First-principles data

| crystal | space group | system | theory | remark | result |
|---|---|---|---|---|---|
| ordered Hg0.5Cd0.5As2 | F222 | - | r2SCANh | - | theoretical band gap E_g 0.22 eV |
| Li2Sr2Ca2Ge2Te4Se3 | R-3m | - | r2SCAN, of the electrons alone, at long wavelengths | - | refractive index anisotropy (Δn) 0.468; real part of the refractive index 2.902 |
| Ag2AuGe2Si3P6 | I-42m | temperature: 900, bands: hse06, carriers: holes, doping: 19 | phonons at Γ and the response to a field (r2SCAN) | - | static dielectric constant used in AMSET 20.1; polar phonon effective energy ħω_eff 16 meV |
| AlHfNbO6 | P4_2nm | - | SCAN | - | atomic volume 10.9 Å³/atom |
| Fe3Ge2O8 | P2_1/c | - | r2SCAN+U | - | E_form -1.77 eV/atom |
| LiZnBS3 | Cc | - | r²SCAN | - | atomic volume 18.1 Å³/atom |
| ordered Ga0.5Al0.5N | Pna2_1 | - | HSE06 | - | theoretical smallest direct band-gap energy E_g,dir 4.44 eV |
| LaO(O3) | Pmn2_1 | - | r2SCAN+rVV10 | without LO-TO splitting | highest Γ-point phonon frequency 1108 1/cm |
| ZnGaAlSiAs4 | I-4 | gap: own, wavelength: 589, thickness: 500 | r2SCAN with independent particles and HSEsol's gap | - | spread of the absorption onset energy E_onset between polarisations 0.07 eV; absorption coefficient at 589 nm 0.12 per μm; theoretical maximum solar cell efficiency for a film 500 nm thick 14.4 %; IPA optical dielectric constant 9.83 |
| Mg4Al3O | R-3m | - | r²SCAN | - | theoretical band gap E_g 0.00 eV |
| Ag3Sn3Ge2As6 | I-43m | - | HSEsol | - | atomic volume 23.6 Å³/atom |
| Cu2CdSiTeSe3 | Cm | - | HSE06 | - | theoretical band gap E_g 1.40 eV |
| Ti7B10N2 | P-6m2 | - | r²SCAN | - | r2SCAN electron-phonon resistivity at room temperature in the lowest-resistivity direction, including any SOC correction 22.88 μΩ·cm |
| NaGeS2 | R-3m | - | r2SCAN+rVV10, from the Fermi surface | - | directionally averaged Drude plasma energy 3.46 eV |
| Lu4Hf3O12 | P-1 | - | PBE0 | - | magnetic moment 0.00 μ_B/atom |
| La2Sn2O7 | Fd-3m | - | GGA-PBEsol | - | maximum atomic displacement around the self-trapped electron 0.000 Å |
| LiAlGe2Si5As2 | C2/m | - | HSE06 | - | κ_L along a at room temperature (HSE06, BTE) 3.57 W/m·K; κ_lat along the b axis at room temperature from the phonon Boltzmann equation in HSE06 19.55 W/m·K; κ_L,c (300 K, BTE, HSE06) 18.53 W/m·K; phonon MFP at 50% of cumulative κ_L at room temperature from the HSE06 Boltzmann transport equation 89.8 nm; mean phonon thermal conductivity κ_ph at room temperature for isotopically pure material (Boltzmann transport, HSE06) 14.39 W/m·K; relative weight of the four-phonon channel in the scattering of phonons that carry heat, from HSE06-based Boltzmann transport at room temperature 17.2 % |
| K2NaNi3H9 | R-3m | - | HSE06 | - | theoretical smallest direct band-gap energy E_g,dir 2.76 eV |
| ZrFePo | F-43m | - | r²SCAN | - | atomic volume 19.9 Å³/atom |
| Sc2SnTe4 | Pnma | (100) slab | r²SCAN | - | γ_surf 0.28 J m-2 |
| Hf2TiSnB4 | P-6m2 | - | phonons alone in r2SCAN, at 300 K | - | mean free path of conduction electrons at room temperature with the r2SCAN meta-GGA 24.9 nm |
| Ti3N5 | I4/m | - | r²SCAN | - | volumetric mass density 4.17 g/cm3; energy relative to the most stable decomposition products 96 meV atom⁻¹; cohesive energy per atom 6.15 eV/atom; density of states at the Fermi level 0.33 per eV per atom |
| PbGa4Ge3Sb4O24 | Pmm2 | temperature: 300, bands: hse06, carriers: electrons, doping: 19 | AMSET (r2SCAN's bands fitted to HSE06's, with spin-orbit coupling) | - | n-type Seebeck coefficient S (10¹⁹ cm⁻³, 300 K, AMSET) -108 μV/K; maximum n-type power factor at room temperature (AMSET) 3.4 μW/(cm K²); AMSET-calculated best-axis power factor (PF) at room temperature, maximized over electron concentration 3.9 μW/(cm K²); AMSET peak σS² along the most favourable axis divided by σS² along the least favourable axis at equal n-type doping and 300 K 1.3; zT_max (n-type, 300 K, assumed κ_lat) 0.10 |
| Al4O3(AsO4)2 | P-1 | - | r2SCAN+D4 | - | magnetic moment 0.00 μ_B/atom |
| MoGeSi | I4mm | - | Meep, on r2SCAN | - | WGP ER (λ = 365 nm) 51.7 dB; wire-grid transmission for the passed polarisation at 365 nm 52 % |
| BaHfS3 | R-3 | - | r²SCAN | - | magnetic moment 0.00 μ_B/atom |
| Sc3Te2Se | R-3m | (01-15) slab | r²SCAN | - | γ_surf 0.67 J m-2 |
| MoOs3B4 | P-6m2 | - | r²SCAN | - | E_form -0.20 eV/atom |
| Zn3BeB6O13 | R3m | - | GGA-PBEsol | - | pressure dependence of the mean index of refraction d⟨n⟩/dP 0.09 10⁻³ per GPa; stress-optical constant C_max 3.31 per TPa; max. AOFM for longitudinal acoustic waves 0.13 10⁻¹⁵ s³/kg; max. Brillouin FOM (n⁷p²/ρv) 11.4 10⁻⁹ m² s/kg |
| Dy2Ni2Pb | P4/mbm | - | GGA-PBEsol | - | rigidity modulus 38 GPa; modulus of elasticity in tension 99 GPa |
| CdZn3BiSb7 | P21 | temperature: 600, bands: hse06, carriers: electrons, doping: 19 | r2SCAN's bands fitted to HSE06's (with spin-orbit coupling) | - | input bandgap (HSE06+SOC) 0.91 eV |
| HfSnO4 | Cmmm | - | GGA-PBEsol | - | compression modulus 205 GPa |